Q: What does HSE06 give for BaAu2Sn (11-20) (R-3m) (11.9 Å film) (remark: doubtful: it includes the strain energy of another functional's geometry)?
A: The surface energy per unit area is 0.56 J/m2.

Q: What does HISS give for the (010) surface of Cs2SrSn2Se4 (C2/m) (8.5 Å film) (remark: doubtful: it includes the strain energy of another functional's geometry)?
A: The surface energy per unit area is 0.23 J/m2.

Q: What does PBEsol give for Co7Ni2 (11-20) (P-31m) (8.5 Å film)?
A: The surface energy per unit area is 2.91 J/m2.

Q: What does LDA give for Pb5SnS6 (110) (P2/m) (7.2 Å film) (remark: doubtful: it includes the strain energy of another functional's geometry)?
A: The surface energy per unit area is 0.57 J/m2.

Task: estimate the SG4 result for CdZn2S2Te (11-20) (P3m1) (4.1 Å film) (remark: doubtful: it includes the strain energy of another functional's geometry).
Answer: surface energy per unit area 0.24 J/m2

Q: What does HSEsol give for CsPo (11-20) (P6_3/mmc) (9.3 Å film) (remark: doubtful: it includes the strain energy of another functional's geometry)?
A: The surface energy per unit area is 0.21 J/m2.

Q: What does r2SCAN give for YGa3Al2 (11-20) (P-3m1) (11.3 Å film)?
A: The surface energy per unit area is 1.03 J/m2.

Task: estimate the PBEsol+D3(BJ) result for In2BiO5 (110) (C2/c) (10.0 Å film) (remark: doubtful: it includes the strain energy of another functional's geometry).
Answer: surface energy per unit area 1.68 J/m2